{"formula": "cubic boron nitride", "case": "substitutional Ni on the B site, M_tot = 2 μ_B at q = -1, M_tot = 1 μ_B at q = -2", "xc": "HISS", "remark": "such values missed their lab check", "relaxation energy (charge -1, from the geometry of charge -2) [eV]": 0.48, "Huang Rhys factor (charge -1, from the geometry of charge -2)": 4.9, "effective phonon energy (charge -1, along the -1/-2 configuration coordinate) [meV]": 83, "relaxation energy (charge -2, from the geometry of charge -1) [eV]": 0.47, "Huang Rhys factor (charge -2, from the geometry of charge -1)": 4.8, "effective phonon energy (charge -2, along the -1/-2 configuration coordinate) [meV]": 81}
{"formula": "nitrogen vacancy (V_N) in the vicinity of the Al2SiO5/GaN(0001) interface", "case": "6.2 Å into the GaN from interface 2, the N face, (000-1), of GaN against Al2SiO5, total charge +2, reaction: H in the N vacancy → the vacancy + H on a nearby anion", "xc": "r²SCAN + harmonic transition-state theory", "remark": "one path at one site in one model; the products have a lower arrangement; only H's modes are counted; no tunnelling; not checked against measurements", "kinetic isotope effect on the reverse rate, hydrogen over deuterium (at 125 °C)": 4.0, "kinetic isotope effect on the reverse rate, hydrogen over deuterium (at 400 °C)": 2.4}
{"formula": "dissociation of adsorbed Rh(CH2CHCH2)3 into adsorbed Rh(CH2CHCH2)2(CH2CHCH) and H on H-precovered Rh(111) (5.1 H atoms per nm²)", "case": "lateral cell area: 1.57 nm²", "xc": "harmonic transition-state theory on rev-vdW-DF2", "remark": "this method missed its lab check on clean surfaces' barriers; the barrier may be far too high, as the path may not begin at the reactant's lowest pose; the barrier may be too low, as DFT didn't follow the whole path; may be too fast, as any rise to the separated fragments isn't counted", "log10 of the forward rate constant in s⁻¹ (200 °C)": 2.5, "log10 of the forward rate constant in s⁻¹ (300 °C)": 4.4, "log10 of the forward rate constant in s⁻¹ (400 °C)": 5.8}
{"formula": "dangling bond on Si bonded to two C and one O, near the interface between SiO2 and the underlying 3C-SiC(001)", "case": "0.8 Å into the 3C-SiC from interface 1, total charge +1, reaction: Si-H + H on an anion → bare Si + H2", "xc": "HSE06", "remark": "one path at one site in one model; a higher saddle may be missing; this method missed its lab check", "forward barrier [eV]": 1.29, "reverse barrier [eV]": 1.05}
{"formula": "reaction [CH3][N]1[SiH]2[N]([CH3])[C]12[CH3]* → cyclo[C(CH3)(NCH3)N(CH3)SiH]* on Ni/Si-terminated NiSi(010) (axes b < a < c)", "xc": "RPBE//rev-vdW-DF2", "remark": "not checked against measurements; a pose with a barely broken bond is lower", "reaction energy (each species adsorbed separately) [eV]": 0.38}
{"formula": "A-lanthanum(III) oxide", "case": "substitutional Ge on the La site neighboring substitutional Ge on the La site, ground-state configuration in each charge state", "xc": "HSE06", "remark": "not checked against measurements", "change in formation energy at a hydrostatic volume change of -1.5% (charge 0) [meV]": -57, "change in formation energy at a hydrostatic volume change of +1.5% (charge 0) [meV]": 25, "change in formation energy at -2% biaxial strain in the (001) plane (charge 0) [meV]": -714, "change in formation energy at +2% biaxial strain in the (001) plane (charge 0) [meV]": 439, "change in formation energy at -1% strain under uniaxial stress along [100] in the most favourable orientation (charge 0) [meV]": -65, "change in formation energy at +1% strain under uniaxial stress along [100] in the most favourable orientation (charge 0) [meV]": 11}
{"formula": "Nb in place of one Mo atom 4.0 Å below the stepped Mo(321) surface", "xc": "rev-vdW-DF2", "height of Nb above the clean surface's top atoms [Å]": -4.00, "displacement of Nb from the lattice site [Å]": 0.01, "distance from Nb to the nearest Mo [Å]": 2.73, "Bader charge of Nb [e]": 0.56, "largest displacement of a host atom [Å]": 0.04}
{"formula": "ordered GeSe0.25S0.75", "sg": "P-1, #2", "case": "substitutional As on the Ge site, ordered alloy, site 2i, nearest neighbors S ×2 and Se ×1, mean distance 2.47 Å, μ set to pure-element values", "xc": "rev-vdW-DF2 with HSE06 band edges", "remark": "not checked against measurements", "formation energy with Fermi level in mid gap [eV]": 0.98, "most stable charge with Fermi level in mid gap [e]": 1}
{"formula": "an O vacancy in amorphous In-Sb oxide (In:Sb = 5:1)", "case": "mean over sites", "xc": "HSE06", "remark": "a learned potential made the glass; not checked against measurements", "lowest single-hop barrier (charge +2, the vacancy moves) [eV]": 0.55}
{"formula": "a-In–Ga–Zn–O with cation ratio In:Ga:Zn = 1:3:2", "case": "O atom (neighbours Ga at 1.82 Å (which has 4 O), Zn at 1.94 Å (4 O), In at 2.08 Å (5 O)), defect-free, melt-quenched sample 5, broadened by 1 eV, energy scale aligned to the experimental peak of ZnO", "xc": "r²SCAN with a full core hole", "remark": "not checked against measurements; a learned potential made the glass", "peak cross-section of the O K-edge absorption (the only peak) [Mb]": 1.18}
{"formula": "CH3CH2I adsorbed on the Ru(0001) surface with 2.5 preadsorbed acetylacetonate ligands per nm²", "case": "1.59 nm² cell, acac: acetylacetonate", "xc": "r²SCAN+rVV10//rev-vdW-DF2", "remark": "the same calculation in rev-vdW-DF2 missed its lab check on clean surfaces", "adsorption energy (negative if bound) [eV]": -1.70}
{"formula": "Ta4N5", "sg": "I4/m, #87", "case": "B trapped at a vacancy of N, most stable of the nonequivalent N vacancy sites, B neighboring 5 Ta", "xc": "r²SCAN", "Bader charge of B [e]": -1.48, "Bader volume of B [Å³]": 11.8}
{"formula": "α-cristobalite SiO2(101) with 4.9 single silanols per nm²", "case": "C atom (in C3H9O4Si; bonded to 3 H and C) of the adsorbed product of the step O-SiHMe(OEt)* + O3 → O-SiH(OEt)(OOOMe)* (earlier: SiHMe(OEt)2 binds at O-H and loses OEt as EtOH), coverage 0.61 per nm²", "xc": "PBEsol ΔSCF on r²SCAN+rVV10 geometries", "remark": "not checked against measurements; the product may have lower forms", "core-level C 1s binding-energy shift (relative to C bonded to 3 H and C in gaseous SiHMe(OEt)2) [eV]": -0.21}
{"formula": "single S_Al defect 2.9 Å beneath the Al-terminated NiAl(100) surface", "xc": "RPBE on rescaled rev-vdW-DF2 geometries", "remark": "the same calculation in rev-vdW-DF2 missed its lab check on pure metals; run without spin, though it may be magnetic", "segregation energy (from the like site 5.7 Å deep, negative if this site is favored) [eV]": -0.59}
{"formula": "CF3CCHC(CF3)O* → CF3CCHC(CF2)O* + F* on θ-CuAl2(101) (Al/Cu-terminated)", "xc": "harmonic transition-state theory on r²SCAN+rVV10//rev-vdW-DF2", "remark": "the same calculation in rev-vdW-DF2 missed its lab check on barriers", "log10 of the forward rate constant in s⁻¹ (200 °C)": 11.0, "log10 of the forward rate constant in s⁻¹ (300 °C)": 11.3, "log10 of the forward rate constant in s⁻¹ (400 °C)": 11.5, "log10 of the backward rate constant in s⁻¹ (300 °C, per site at unit coverages)": -2.9}
{"formula": "wurtzite ZnO with Y on 4.17% of the cation sites and compensating vacancies on 2.08% of the cation sites", "case": "stress-free, one quasi-random Zn45Y2O48 cell, single domain", "xc": "r²SCAN+rVV10", "remark": "not checked against measurements", "piezoelectric constant e33 [C/m²]": 1.41, "piezoelectric constant e31 [C/m²]": -0.53, "piezoelectric constant e15 [C/m²]": -0.46, "piezoelectric constant e31,f of a clamped film [C/m²]": -1.24}